Relaxed structures from a DFT study of HI adsorbed on Al/Ni-terminated NiAl(110) precovered with 7.5 I per nm²

They can include metastable forms and reference structures, such as a clean host or a free molecule. Learned potentials proposed many of the starting structures, and made any amorphous part.

A slab (Al32HI8Ni32), relaxed in rev-vdW-DF2 with the first 32 atoms held:
73
Lattice="9.9787 0 0 -3.3262 9.408 0 0 0 25" pbc="T T F"
Ni 0 0 6
Al 2.495 0 6
Ni 4.989 0 6
Al 7.484 0 6
Al -0.832 2.352 6
Ni 1.663 2.352 6
Al 4.158 2.352 6
Ni 6.652 2.352 6
Ni -1.663 4.704 6
Al 0.832 4.704 6
Ni 3.326 4.704 6
Al 5.821 4.704 6
Al -2.495 7.056 6
Ni 0 7.056 6
Al 2.495 7.056 6
Ni 4.989 7.056 6
Al 0.832 1.176 8.037
Ni 3.326 1.176 8.037
Al 5.821 1.176 8.037
Ni 8.316 1.176 8.037
Ni 0 3.528 8.037
Al 2.495 3.528 8.037
Ni 4.989 3.528 8.037
Al 7.484 3.528 8.037
Al -0.832 5.88 8.037
Ni 1.663 5.88 8.037
Al 4.158 5.88 8.037
Ni 6.653 5.88 8.037
Ni -1.663 8.232 8.037
Al 0.832 8.232 8.037
Ni 3.326 8.232 8.037
Al 5.821 8.232 8.037
Al 2.52 0.006 10
Al 9.123 2.346 9.995
Al 4.148 2.356 10.045
Al 0.818 4.725 10.022
Al -2.484 7.035 10.026
Al 2.506 7.073 10.044
Al 4.169 9.404 10.041
Ni 0.016 0.007 10.069
Ni 1.651 2.347 10.071
Ni 3.314 4.718 10.095
Al 5.808 4.685 10.051
Ni 8.304 4.668 10.099
Ni 5.001 7.039 10.092
Ni 0.007 7.091 10.098
Ni 5.024 0.037 10.151
Ni 6.619 2.317 10.154
Ni -0.026 3.522 11.919
Ni -1.642 8.238 11.928
Ni 3.339 1.146 11.964
Al 0.835 1.175 12.042
Ni 8.312 1.204 11.956
Ni 4.967 3.462 12.005
Ni 1.638 5.885 11.956
Ni 6.677 5.872 11.966
Ni 3.341 8.297 11.989
Al 2.431 3.544 12.069
Al -0.833 5.88 12.149
Al 4.157 5.878 12.127
Al 0.888 8.222 12.144
Al 5.879 8.22 12.064
Al 7.427 3.539 12.151
Al 5.83 1.173 12.522
I 2.302 0.044 14.179
I -0.634 2.315 14.161
I 3.801 3.886 14.348
I 4.457 7.791 14.313
I 1.011 6.362 14.447
I 7.262 5.365 14.461
I 5.838 1.171 15.325
H 7.861 0.628 16.763
I 9.226 0.244 17.638

A slab (Al32HI8Ni32), relaxed in rev-vdW-DF2 with the first 32 atoms held:
73
Lattice="9.9787 0 0 -3.3262 9.408 0 0 0 25" pbc="T T F"
Ni 0 0 6
Al 2.495 0 6
Ni 4.989 0 6
Al 7.484 0 6
Al -0.832 2.352 6
Ni 1.663 2.352 6
Al 4.158 2.352 6
Ni 6.652 2.352 6
Ni -1.663 4.704 6
Al 0.832 4.704 6
Ni 3.326 4.704 6
Al 5.821 4.704 6
Al -2.495 7.056 6
Ni 0 7.056 6
Al 2.495 7.056 6
Ni 4.989 7.056 6
Al 0.832 1.176 8.037
Ni 3.326 1.176 8.037
Al 5.821 1.176 8.037
Ni 8.316 1.176 8.037
Ni 0 3.528 8.037
Al 2.495 3.528 8.037
Ni 4.989 3.528 8.037
Al 7.484 3.528 8.037
Al -0.832 5.88 8.037
Ni 1.663 5.88 8.037
Al 4.158 5.88 8.037
Ni 6.653 5.88 8.037
Ni -1.663 8.232 8.037
Al 0.832 8.232 8.037
Ni 3.326 8.232 8.037
Al 5.821 8.232 8.037
Al 2.519 0.006 9.998
Al 9.123 2.347 9.997
Al 4.148 2.356 10.044
Al 0.82 4.725 10.025
Al 5.807 4.684 10.046
Al -2.482 7.037 10.023
Al 2.508 7.074 10.049
Al 4.167 9.402 10.044
Ni 0.014 0.006 10.069
Ni 1.65 2.347 10.07
Ni 3.314 4.718 10.095
Ni 8.307 4.669 10.096
Ni 5.002 7.04 10.095
Ni 0.009 7.092 10.099
Ni 5.022 0.036 10.154
Ni 6.619 2.315 10.15
Ni -0.023 3.522 11.925
Ni -1.64 8.24 11.925
Ni 3.331 1.147 11.959
Al 0.83 1.176 12.043
Ni 8.307 1.207 11.956
Ni 4.968 3.464 11.998
Ni 1.64 5.886 11.963
Ni 6.672 5.878 11.954
Ni 3.348 8.293 12.001
Al 2.436 3.541 12.071
Al 7.426 3.54 12.142
Al -0.832 5.88 12.147
Al 4.157 5.88 12.132
Al 0.889 8.22 12.146
Al 5.88 8.219 12.068
Al 5.822 1.177 12.512
I 2.3 0.042 14.176
I -0.646 2.297 14.17
I 3.833 3.933 14.343
I 4.501 7.836 14.344
I 7.29 5.374 14.431
I 1.028 6.377 14.454
I 5.783 1.141 15.303
H 7.198 2.578 16.86
I 8.178 3.405 17.916

A slab (Al32HI8Ni32), relaxed in rev-vdW-DF2 with the first 32 atoms held:
73
Lattice="9.9787 0 0 -3.3262 9.408 0 0 0 25" pbc="T T F"
Ni 0 0 6
Al 2.495 0 6
Ni 4.989 0 6
Al 7.484 0 6
Al -0.832 2.352 6
Ni 1.663 2.352 6
Al 4.158 2.352 6
Ni 6.652 2.352 6
Ni -1.663 4.704 6
Al 0.832 4.704 6
Ni 3.326 4.704 6
Al 5.821 4.704 6
Al -2.495 7.056 6
Ni 0 7.056 6
Al 2.495 7.056 6
Ni 4.989 7.056 6
Al 0.832 1.176 8.037
Ni 3.326 1.176 8.037
Al 5.821 1.176 8.037
Ni 8.316 1.176 8.037
Ni 0 3.528 8.037
Al 2.495 3.528 8.037
Ni 4.989 3.528 8.037
Al 7.484 3.528 8.037
Al -0.832 5.88 8.037
Ni 1.663 5.88 8.037
Al 4.158 5.88 8.037
Ni 6.653 5.88 8.037
Ni -1.663 8.232 8.037
Al 0.832 8.232 8.037
Ni 3.326 8.232 8.037
Al 5.821 8.232 8.037
Al 2.495 0 10.046
Al 7.479 0.007 10.012
Al 4.157 2.348 10.011
Al 9.145 2.353 10.039
Al 0.824 4.707 10.012
Al 5.819 4.705 10.03
Al -2.491 7.058 10.011
Al 2.494 7.056 10.032
Ni 0.014 0.021 10.105
Ni 1.648 2.331 10.105
Ni 6.662 2.372 10.105
Ni 3.318 4.696 10.061
Ni 8.3 4.688 10.105
Ni 0.012 7.072 10.103
Ni 4.994 7.066 10.061
Ni 1.652 9.391 10.103
Ni 8.343 1.202 11.945
Ni -0.015 3.494 11.945
Ni 5.021 3.553 11.948
Ni 6.639 5.841 11.948
Ni 3.318 1.145 11.954
Al 5.817 1.178 12.043
Al 2.489 3.535 12.035
Al -0.835 5.883 12.043
Ni 1.699 5.907 11.956
Ni -1.636 8.25 11.954
Ni 3.312 8.19 11.956
Al 5.812 8.236 12.035
Al 4.162 5.877 12.164
Al 0.833 1.175 12.438
Al 7.485 3.527 12.45
Al 0.832 8.232 12.415
I 7.426 0.052 14.091
I 4.066 2.447 14.095
I 0.763 4.741 14.091
I 7.363 7.111 14.095
I 0.804 1.196 15.165
I 7.396 3.591 15.189
I 0.821 8.239 15.226
H 2.681 6.924 15.602
I 4.081 5.935 15.746

A slab (Al32HI8Ni32), relaxed in rev-vdW-DF2 with the first 32 atoms held:
73
Lattice="9.9787 0 0 -3.3262 9.408 0 0 0 25" pbc="T T F"
Ni 0 0 6
Al 2.495 0 6
Ni 4.989 0 6
Al 7.484 0 6
Al -0.832 2.352 6
Ni 1.663 2.352 6
Al 4.158 2.352 6
Ni 6.652 2.352 6
Ni -1.663 4.704 6
Al 0.832 4.704 6
Ni 3.326 4.704 6
Al 5.821 4.704 6
Al -2.495 7.056 6
Ni 0 7.056 6
Al 2.495 7.056 6
Ni 4.989 7.056 6
Al 0.832 1.176 8.037
Ni 3.326 1.176 8.037
Al 5.821 1.176 8.037
Ni 8.316 1.176 8.037
Ni 0 3.528 8.037
Al 2.495 3.528 8.037
Ni 4.989 3.528 8.037
Al 7.484 3.528 8.037
Al -0.832 5.88 8.037
Ni 1.663 5.88 8.037
Al 4.158 5.88 8.037
Ni 6.653 5.88 8.037
Ni -1.663 8.232 8.037
Al 0.832 8.232 8.037
Ni 3.326 8.232 8.037
Al 5.821 8.232 8.037
Al 2.519 0.005 9.998
Al 9.123 2.346 9.998
Al 4.149 2.357 10.044
Al 0.818 4.721 10.023
Al -2.483 7.035 10.027
Al 2.508 7.075 10.044
Al 4.17 9.404 10.042
Ni 0.015 0.006 10.07
Ni 5.025 0.037 10.147
Ni 1.649 2.345 10.07
Ni 3.314 4.718 10.094
Al 5.808 4.686 10.05
Ni 8.306 4.668 10.101
Ni 5.002 7.041 10.093
Ni 0.006 7.089 10.095
Ni 6.62 2.318 10.152
Ni -0.026 3.519 11.926
Ni 1.643 5.883 11.948
Ni -1.64 8.241 11.927
Ni 3.334 1.146 11.958
Al 0.832 1.175 12.045
Ni 8.307 1.206 11.958
Ni 4.967 3.462 12.003
Ni 6.678 5.874 11.965
Ni 3.348 8.297 11.993
Al 2.435 3.54 12.069
Al 7.426 3.539 12.15
Al 4.158 5.88 12.129
Al 0.89 8.22 12.137
Al 5.881 8.218 12.068
Al -0.83 5.882 12.152
Al 5.82 1.172 12.516
I 2.318 0.047 14.178
I -0.638 2.3 14.178
I 3.811 3.935 14.345
I 4.481 7.828 14.33
I 1.011 6.362 14.428
I 7.266 5.364 14.458
I 5.822 1.201 15.307
H 2.548 8.64 16.923
I 2.687 7.385 18.005
